We ran r2SCAN on the C–C complex (CO–CO) in polar orthorhombic hafnia (Pca21, no. 29) (charge +4, at a 4-fold site of O, C1 symmetry, atom: the other of the defect's two C, with 1 C, 4 Hf and 4 O as neighbours) and found that its single-atom (Einstein) wavenumber (stiffest axis, with all other atoms held) is 1131 cm-1, its single-atom (Einstein) wavenumber (middle axis, with all other atoms held) is 716 cm-1 and its single-atom (Einstein) wavenumber (softest axis, with all other atoms held) is 429 cm-1. We ran r2SCAN on the Bi–P complex (BiGe–PGe) in diamond-cubic germanium (at the measured lattice, charge 0, C3v symmetry, atom: the defect's P, with 3 Ge as neighbours) and found that its single-atom (Einstein) wavenumber (stiffest axis, with all other atoms held) is 333 cm-1, its single-atom (Einstein) wavenumber (middle axis, with all other atoms held) is 333 cm-1 and its single-atom (Einstein) wavenumber (softest axis, with all other atoms held) is 161 cm-1. We ran PBEsol at r2SCAN's lattice on the O–vacancy complex (ON–VN) in 2H-aluminum nitride (charge -1, Cs symmetry, atom: the defect's O, with 3 Al as neighbours) and found that its single-atom (Einstein) wavenumber (stiffest axis, with all other atoms held) is 587 cm-1. We ran r2SCAN on the Ge–H complex (Ge_La–H_i) in hexagonal lanthana (P-3m1, no. 164) (charge +2, C1 symmetry, atom: the defect's H, with 1 O and 3 La as neighbours) and found that its single-atom (Einstein) wavenumber (stiffest axis, with all other atoms held) is 3442 cm-1, its single-atom (Einstein) wavenumber (middle axis, with all other atoms held) is 827 cm-1 and its single-atom (Einstein) wavenumber (softest axis, with all other atoms held) is 706 cm-1. We ran r2SCAN on the N–Si complex (NO–SiY) in cubic yttria (charge +4, C1 symmetry, atom: the defect's Si, with 3 O and 1 N as neighbours) and found that its single-atom (Einstein) wavenumber (stiffest axis, with all other atoms held) is 699 cm-1, its single-atom (Einstein) wavenumber (middle axis, with all other atoms held) is 630 cm-1 and its single-atom (Einstein) wavenumber (softest axis, with all other atoms held) is 586 cm-1. We ran r2SCAN on a substitutional S impurity at the O site (SO) in InGaZnO4 (IGZO) (P2/m, no. 10) (Ga and Zn ordered in rows, charge 0, Cs symmetry, atom: the defect's S, with 1 Ga and 3 In as neighbours) (remark: the structure may be metastable in r2SCAN) and found that its single-atom (Einstein) wavenumber (stiffest axis, with all other atoms held) is 448 cm-1, its single-atom (Einstein) wavenumber (middle axis, with all other atoms held) is 300 cm-1 and its single-atom (Einstein) wavenumber (softest axis, with all other atoms held) is 292 cm-1. When a native O interstitial (O_i) in cubic indium(III) oxide (charge -2, C3 symmetry, atom: the defect's O, with 4 In and 6 O as neighbours) is calculated with r2SCAN, the single-atom (Einstein) wavenumber (stiffest axis, with all other atoms held) is 543 cm-1, the single-atom (Einstein) wavenumber (middle axis, with all other atoms held) is 543 cm-1 and the single-atom (Einstein) wavenumber (softest axis, with all other atoms held) is 418 cm-1. When P on O's site in alpha-Al2O3 (R-3c) (charge +1, C1 symmetry, atom: the defect's P, with 1 O and 3 Al as neighbours) is calculated with PBEsol at r2SCAN's lattice, the single-atom (Einstein) wavenumber (stiffest axis, with all other atoms held) is 588 cm-1. When the vacancy–H complex (v_Al–H_i) in B3 aluminum arsenide (charge -2, C3v symmetry, atom: the defect's H, with 1 As as neighbours) is calculated with r2SCAN, the single-atom (Einstein) wavenumber (stiffest axis, with all other atoms held) is 2157 cm-1, the single-atom (Einstein) wavenumber (middle axis, with all other atoms held) is 516 cm-1 and the single-atom (Einstein) wavenumber (softest axis, with all other atoms held) is 515 cm-1. When a substitutional F impurity at the O site (FO) in wurtzite beryllia (charge -1, Cs symmetry, atom: the defect's F, with 3 Be as neighbours) is calculated with HSE06 at r2SCAN's lattice, the single-atom (Einstein) wavenumber (stiffest axis, with all other atoms held) is 606 cm-1.